gaseous Os(CO)4 / PBE0-D3(BJ) / IAO net atomic charge on the central osmium atom: 0.29 e